First-principles data

evGW0 from r2SCAN gives Ba2MgS3 (Pnma) a least direct gap by evGW0 of 4.21 eV.

evGW0 from r2SCAN predicts that half-Heusler TiPtGe has a least direct gap by evGW0 of 2.18 eV.